DFT results

At the rev-vdW-DF2 on r2SCAN+rVV10 geometries level, one CO2 molecule in a-SiO2 (at one cell's bottleneck, in a ring of 9 Si and 9 O atoms, centred 2.4 Å from the nearest atom of the undisturbed glass, closest contact C to O 2.53 Å) (remark: not checked against measurements; a learned potential made the glass) shows an activation energy for permeation, from the gas phase to the top of the easiest path through the glass of 0.05 eV and an overall diffusion barrier along the optimal minimum-energy path (MEP) through the glass, referenced to the lowest-energy site of 0.46 eV.
According to r2SCAN+rVV10, Cl2 adsorbed on hydroxylated rutile SnO2(110), with 4.7 terminal OH and 4.7 bridging OH per nm² (coverage 0.78 per nm², intact) has an adsorption-induced deformation energy of the surface of 0.06 eV, an adsorbate preparation energy of 0.02 eV, a ΔE_int of the deformed adsorbate and slab of -0.50 eV, an Ec^nl contribution to E_ads of -0.19 eV, an adsorption ΔZPE of 0.02 eV and a highest harmonic wavenumber of the adsorbate of 470 cm^-1.
At the HISS level, Os on the Hf site in monoclinic hafnia (net spin 0 μB at charge -2 and 1 μB at charge -3) (remark: a lower electronic state was found; one charge is never the lowest (negative U); from an extrapolated curve; such values missed their lab check) shows a reorganization energy in charge state -3, from the optimized geometry of charge state -2 of 3.55 eV.
According to HSE, a Si dangling bond (backed by three N) near the interface of SiO2 on Si3N4 (6.8 Å into the amorphous Si3N4 from interface 1) (remark: one site in one model; a metastable level; the glass itself may hold the carrier; a nearby site is lower; a lower state of another sort isn't counted; this method missed its lab check; includes rebonding) has an ε_vert(0→+1) − E_VBM(a-Si3N4) of 0.87 eV, a lattice relaxation energy following the vertical 0 → +1 transition of 2.79 eV and a configuration coordinate displacement ΔQ for the +1/0 transition of 5.9 amu^½ Å.
According to r²SCAN, B at the coincidence interface of Rh(111) with Ta-terminated WC-type TaN(0001) (one solute atom per 1.00 nm², matched at 16:13 surface cells, rotated by 13.9°, TaN strained by 1.5% and 1.5%) (remark: this method missed its lab check; an idealized interface, with no sites tried inside the TaN; the host has moments that may be an artifact; the conductor would break within itself first) has a Rice-Wang strengthening energy per solute atom (positive = strengthening, negative = embrittling), solute remaining on the TaN surface of 0.18 eV and a W_sep(segregated) − W_sep(clean) per unit area, solute on the TaN fracture surface of 0.03 J/m².
At the LAK on r2SCAN geometries level, an O atom (bonded to 2 In, 1 Ga and 1 Zn; 3.43 Å from the defect) at an O vacancy holding two H (charge 0; as two H on metals; the missing O was bonded to 1 In, 1 Ga and 2 Zn; nearest metals Ga at 1.9 Å, Zn at 2.1 Å, Zn at 3.1 Å, In at 3.3 Å and In at 3.4 Å) in melt-quenched amorphous InGaZnO4 (quench rate 270 K/ps) (remark: such values missed their lab check; a learned potential made the glass; includes a lasting rearrangement of the glass) shows a ¹⁷O QCC (C_Q) of 2.80 MHz.
According to ωB97M-V//ωB97X-D3(BJ), the gas-phase dissociation SnH2F⁺ → SnH2⁺ (as loosely held pieces) + F (remark: not checked against measurements) has a D(0 K) of 3.54 eV.
At the RPBE ΔSCF on r2SCAN+rVV10 geometries level, a C atom (bonded to H and 2 C, and to Rh of the surface; C-C 1.47 to 1.50 Å, C-surface Rh 2.09 Å) of intact adsorbed Ru(EtCp)2 on bare Rh(111) (coverage 1.01 per nm²) (remark: not checked against measurements; partly dissociated, with a bond stretched by over 18%) shows a C 1s XPS chemical shift vs. C bonded to H, 2 C and Ru in the free Ru(EtCp)2 molecule (non-hydrogen neighbours at 1.43, 1.43 and 2.18 Å), after addition of the work function of the adsorbate-free surface of -1.06 eV.